Simulation summary

Nb3Ti [P4/mmm, no. 123]; DFT (PBEsol); density of states N(E) averaged over approximately EF ± 0.2 eV 1.634 states/eV per atom; average electron speed at the Fermi level 4.073 10⁵ m/s
CaMg2Pd3 [P4/mmm, no. 123]; DFT (r2SCAN) (remark: doubtful); density of states N(E) averaged over approximately EF ± 0.2 eV 0.345 states/eV per atom